At the HSE level, N-site Se in 2H-AlN shows a distance from the Se atom to its nearest neighbour, Al (charge 0) of 2.28 Å and a displacement of the Se atom from the lattice site (charge 0) of 0.11 Å.